a-HfO$_{2}$/1L-WS$_{2}$ heterostructure, S atom (bonded to 3 W at 2.39 to 2.41 Å and 1 Hf at 2.94 Å; 1.5 Å into the monolayer WS2 from the interface) in a stack / HSE06 on HSE06+D3(BJ) geometries (remark: one small model of the interface) / intrinsic-atomic-orbital (IAO) charge of S (ground state) -0.21 e